{"compound": "wurtzite-type AlN with indium substituted on 4.17% and gadolinium on 4.17% of the cation sites", "system": "zero stress, one Al44In2Gd2N48 special quasirandom structure (SQS)", "method": "r²SCAN+rVV10", "static permittivity perpendicular to c (at fixed strain)": 8.32, "static permittivity along c (at fixed strain)": 9.83}